{"compound": "monoclinic Ta3NbV", "space_group": "C2/m, No. 12", "method": "WC", "remark": "doubtful: it includes the strain energy of another functional's geometry", "formation enthalpy [eV/atom]": 0.04}
{"compound": "KTl2AgH4", "space_group": "Imm2", "method": "PET-MAD-S 1.6 (machine-learned potential)", "formation enthalpy [eV/atom]": 0.13}
{"compound": "Ca2ScSbO6", "space_group": "P21/c", "method": "LDA", "remark": "doubtful: it includes the strain energy of another functional's geometry", "formation enthalpy [eV/atom]": -3.08}
{"compound": "orthorhombic YNiGa2", "space_group": "Cmcm, No. 63", "method": "PBEsol", "formation enthalpy [eV/atom]": -0.70}
{"compound": "TlBr", "space_group": "Cmcm", "method": "HSE06", "remark": "doubtful: it includes the strain energy of another functional's geometry", "formation enthalpy [eV/atom]": -0.95, "observed": "TlBr (CsCl type, Pm-3m): formation enthalpy -173 kJ/mol"}
{"compound": "Ti2Mo3", "space_group": "C2/m", "method": "PET-OMAD-S (machine-learned potential)", "formation enthalpy [eV/atom]": -0.09}
{"compound": "monoclinic La3NPSb", "space_group": "P2_1/m, No. 11", "method": "SevenNet-l3i5 (machine-learned potential)", "formation enthalpy [eV/atom]": -1.42}
{"compound": "trigonal AlGeO3", "space_group": "P-31m, No. 162", "method": "HSE06", "formation enthalpy [eV/atom]": -2.40}
{"compound": "La2AgAs2S", "space_group": "C2/m", "method": "PBEsol", "formation enthalpy [eV/atom]": -1.25}
{"compound": "Bi2Sb2SeSTe4", "system": "sheet", "method": "PET-MAD-S 1.6+D3(BJ) (machine-learned potential)", "formation enthalpy [eV/atom]": -0.23}
{"compound": "tetragonal K2SBrCl5", "space_group": "I4mm, No. 107", "method": "PBEsol", "formation enthalpy [eV/atom]": -1.05}
{"compound": "tetragonal Nb4Ir5", "space_group": "I4/mmm, No. 139", "method": "HSE06", "remark": "doubtful: the cell's symmetry or starting geometry may have kept it from a lower structure", "formation enthalpy [eV/atom]": -0.64}